Calculated properties

Crystal  Case  Method  Remark  Result
Mg at the coherent Ir(111)/Ru(0001) interface  1 solute per 0.77 nm², 1:1 surface unit cell match, twist angle 0°, Ru strain 0.5% and 0.5%  DFT-PBEsol  the same calculation in r2SCAN missed its lab check; an idealized interface, with no sites tried inside the Ru; the conductor would break within itself first  change in ideal work of separation per segregant atom, Rice-Wang thermodynamic model, segregant on the Ru fracture surface (negative if embrittling) -0.30 eV
interfacial Pt in the Mo(110)/Ti-TiN(111) coincidence interface (Ti-terminated TiN)  areal solute density 1/0.98 nm⁻², commensurate 14:13 surface cells, θ = 0.8°, ε(TiN) = 0.2%, -2.7%  DFT-PBEsol  the same calculation in r2SCAN missed its lab check; an idealized interface, with no sites tried inside the TiN  free-surface minus interface segregation energy per solute atom (Rice-Wang, negative = embrittling), with the solute on the TiN fracture surface -0.23 eV
Ag impurity at the Σ9 (221)[1-10] symmetric tilt grain boundary in face-centered cubic Rh  area per solute atom of 0.87 nm²  DFT-PBEsol  only its sign in r2SCAN was checked against measurements  Rice-Wang embrittlement energy per solute atom, signed negative for embrittlers and positive for cohesion enhancers, solute not redistributed after cleavage -0.65 eV
Ta impurity at the Σ9 (114)[1-10] symmetric tilt grain boundary in body-centered cubic W  area per solute atom of 0.85 nm²  DFT (r2SCAN)  only its sign was checked against measurements  Rice-Wang change in work of separation per solute atom, solute at its most stable site on either fracture surface (negative if embrittling) 0.42 eV; ΔW_sep per unit area with the solute on its preferred fracture surface, at the most stable site 0.08 J/m^2
Si substituting for Sc at the coincidence interface of Al3Sc(111) with Si-terminated 3C-SiC(111)  one solute atom per 1.16 nm², matched at 4:13 surface cells, rotated by 13.9°, SiC strained by 4.1% and 4.1%  RPBE  the same calculation in r2SCAN missed its lab check; an idealized interface, with no sites tried inside the SiC; the conductor would break within itself first; includes a transfer of charge that parted faces wouldn't have  free-surface minus interface segregation energy per solute atom (Rice-Wang, negative = embrittling), with the solute on the SiC fracture surface 0.00 eV
Cr at the Σ3 (111)[1-10] symmetric tilt grain boundary in bcc Mo  one solute atom per 0.69 nm²  DFT-PBEsol  only its sign in r2SCAN was checked against measurements  Rice-Wang change in work of separation per solute atom, solute at its most stable site on either fracture surface (negative if embrittling) 0.87 eV
Si substituting for Ta at the (10-11) twin boundary in WC-type TaN  one solute atom per 0.90 nm²  DFT (r2SCAN)  not checked against measurements  Rice-Wang change in work of separation per solute atom, solute at its most stable site on either fracture surface (negative if embrittling) -2.63 eV; ΔW_sep per unit area with the solute on its preferred fracture surface, at the most stable site -0.47 J/m^2; fracture-surface segregation energy, lowest over the sites of both surfaces, relative to substitutional solute in bulk TaN (negative = attractive) -3.96 eV
interstitial F at the Σ3 (111)[1-10] symmetric tilt grain boundary in CsCl-type IrAl  one solute atom per 0.62 nm²  DFT (r2SCAN)  not checked against measurements; the fracture surfaces are metastable; the host has moments that may be an artifact  Rice-Wang change in work of separation per solute atom, solute at its most stable site on either fracture surface (negative if embrittling) -2.07 eV; ΔW_sep per unit area with the solute on its preferred fracture surface, at the most stable site -0.53 J/m^2